DFT results

[r2SCAN+rVV10] triclinic Pt2S5Se3Te2 (space group P1): mean atomic volume = 22.9 Å3/atom
[HISS] orthorhombic antiperovskite Ba3GeO(001) surface, 3.7 Å film: electron affinity (EA) = 1.98 eV
[DFT (PBEsol)] MnFe3 (space group P4/mmm): ΔH_f = 0.04 eV/atom
[DFT (r2SCAN)] orthorhombic rubidium zinc sulfide Rb2Zn3S4 (space group Ibam), neutral vacant Zn site (VZn) (site 1 of 2), 36-atom cell: calculated maximum gap around the Fermi energy = 2.933 eV, calculated highest occupied to lowest unoccupied eigenvalue gap = 0.110 eV